DFT results

We ran rev-vdW-DF2//r2SCAN+rVV10 on SiH3(NMe2) adsorbed on α-cristobalite SiO2(101) with 4.9 Si-CH3 per nm² (adsorbed without dissociation, 0.61/nm²) (remark: not checked against measurements) and found that its adsorption energy (negative if bound) is -0.32 eV.